Compound & Space group & Case & Method & Remark & Result & measured \\
\hline
defect chalcopyrite ZnGa2Se4 & - & - & GLLB-SC & - & hole mass (harmonic mean over directions) 0.351 m_e & - \\
CdI2 & - & sheet, biaxially strained in plane by +3% & LDA & - & hole mass (harmonic mean over directions) 0.597 m_e; energy relative to the unstrained cell 10.05 meV/atom; mean in-plane stress, positive in tension 1.059 N/m & - \\
Li4BaN2 & I41/amd & - & GGA-PBEsol & - & hole mass (harmonic mean over directions) 1.935 m_e & - \\
Al4Te2SeS & Pm & - & PBE+D3(BJ) & - & hole mass (harmonic mean over directions) 0.542 m_e; shear modulus (Hill average) 15.84 GPa; Young's modulus (Hill average) 40.00 GPa; Poisson's ratio (Hill average) 0.263 & - \\
Cd2Zn6S5Se3 & P3m1 & under biaxial strain of +1% in the (11-20) plane & GGA-PBE & - & hole mass (harmonic mean over directions) 0.382 m_e & - \\
GeSi11 & Cm & - & GGA-PBEsol & - & hole mass (harmonic mean over directions) 0.204 m_e & - \\
Mg2CdZnS4 & C2/m & - & GGA-PBEsol & doubtful & hole mass (harmonic mean over directions) 0.884 m_e & - \\
Hf3SSe5 & R3 & under biaxial strain of +1% in the (0001) plane & LDA & - & hole mass (harmonic mean over directions) 0.551 m_e & - \\
ordered In0.125Al0.875N & P3m1 & lattice fixed to that of GaAl7N8 & LAK & - & hole mass (harmonic mean over directions) 0.906 m_e & - \\
double perovskite Ca3WO6 & - & - & GGA-PBE & doubtful & hole mass (harmonic mean over directions) 4.276 m_e & - \\
HfSi3O8 & Immm & lattice fixed to that of GeSi3O8 & GGA-PBEsol & - & hole mass (harmonic mean over directions) 1.426 m_e & - \\
RbPb2O6I & Fm-3m & - & optB88-vdW & doubtful & hole mass (harmonic mean over directions) 3.001 m_e & - \\
luzonite-type Ga0.75Al0.25As & - & - & r²SCAN & - & hole mass (harmonic mean over directions) 0.159 m_e & - \\
HfZr2SiO8 & I-4 & lattice fixed to that of HfZr2TiO8 & GGA-PBE & doubtful & hole mass (harmonic mean over directions) 2.304 m_e & - \\
In5AlN6 & P31m & - & vdW-DF-cx & doubtful: the gap is so narrow that the bands may be inverted & hole mass (harmonic mean over directions) 0.120 m_e & - \\
Ba2NF & P-3m1 & +4.5% biaxial strain in the (0001) plane & GGA-PBEsol & - & hole mass (harmonic mean over directions) 2.432 m_e; mean in-plane stress, positive in tension 5.018 GPa & - \\
ordered GaAs0.25P0.75 & P-43m & uniaxially strained by +1.2% along [110] & GGA-PBE & - & hole mass (harmonic mean over directions) 0.158 m_e; energy relative to the unstrained cell 1.092 meV/atom; uniaxial stress, positive in tension 1.447 GPa & - \\
α-Ge3N4 & - & under biaxial strain of -2% in the (10-10) plane & GGA-PBEsol & doubtful & hole mass (harmonic mean over directions) 1.303 m_e & - \\
Ba2ZrTiO6 & P4/mmm & uniaxial ε_[001] = +3%, ε⊥ = 0 & GGA-PBEsol & doubtful & hole mass (harmonic mean over directions) 1.451 m_e & - \\
WSe2 & - & sheet & GFN1-xTB (tight binding) & - & hole mass (harmonic mean over directions) 0.810 m_e & - \\
AsTaF8 & Cmmm & - & PBE+D3(BJ) & doubtful & hole mass (harmonic mean over directions) 2.692 m_e & - \\
CaCO3 & Pnma & -1.6% biaxial strain in the (001) plane & r²SCAN & - & hole mass (harmonic mean over directions) 2.715 m_e; energy relative to the unstrained cell 1.782 meV/atom; mean in-plane stress, positive in tension -1.397 GPa & - \\
K2Sn2Si2O7 & P-3m1 & - & GGA-PBE & - & hole mass (harmonic mean over directions) 3.247 m_e & - \\
ordered In1.5Al0.5O3 & R3 & under biaxial strain of -0.8% in the (0001) plane & LDA & doubtful & hole mass (harmonic mean over directions) 1.580 m_e & - \\
Ba2BiTaO6 & Fm-3m & lattice fixed to that of Pb2BiTaO6 & LDA & - & hole mass (harmonic mean over directions) 0.351 m_e & - \\
TiO2 & P3221 & +0.8% biaxial strain in the (0001) plane & GGA-PBE & doubtful & hole mass (harmonic mean over directions) 1.721 m_e & unstrained TiO2 (anatase, I41/amd): hole mass = 0.8 m_e (298 K) \\
YScAl2O6 & P21/c & - & r²SCAN & - & hole mass (harmonic mean over directions) 1.253 m_e & - \\
ordered Mg0.5Zn0.5O & Pm & under biaxial strain of +1% in the (010) plane & GGA-PBE & - & hole mass (harmonic mean over directions) 0.910 m_e; energy relative to the unstrained cell 1.312 meV/atom; mean in-plane stress, positive in tension 1.688 GPa & - \\
RbOH & P21/m & under biaxial strain of +0.75% in the (010) plane & GGA-PBEsol & doubtful & hole mass (harmonic mean over directions) 1.880 m_e & - \\
Sn2BiTaO6 & Pmm2 & - & mBJ & doubtful & hole mass (harmonic mean over directions) 1.015 m_e & - \\
Sn4S2TeSe & Pm & under biaxial strain of +2.4% in the (001) plane & LDA & - & hole mass (harmonic mean over directions) 1.113 m_e & - \\
Rb2K3Cl5 & C2/m & -2% biaxial strain in the (001) plane & GGA-PBEsol & doubtful & hole mass (harmonic mean over directions) 1.291 m_e & - \\